w-aluminum nitride, Ge replacing Al next to Be replacing Al, charge -1, spin 1/2, about Cs symmetry, nucleus: Al with 4 N at 1.89 to 1.90 Å, 5.19 Å from the atom with the most spin, mean of 2 alike
functional: HSE06
remark: this charge is never the stable one; rough, as it's sensitive to the k-mesh; the isotropic part lacks core polarization
aluminum-27 A-tensor principal value closest to zero: 19.7 MHz
intermediate-magnitude principal value of the ²⁷Al hyperfine tensor: 19.8 MHz
largest-magnitude principal value of the ²⁷Al hyperfine tensor: 21.2 MHz